DFT results

r2SCAN+rVV10 run on clean Cu(111) surface, P atom (bonded to 4 Cu of the surface) of reacted PCl3 (split into P (on Cu) and 3 × Cl (on Cu)), 1.14 nm⁻² coverage (remark: other products may be lower) finished: shortest bond length P-Cu (to the surface) = 2.16 Å, longest bond length P-Cu (to the surface) = 2.65 Å, height above the adsorbate-free surface's top heavy atom = 1.6 Å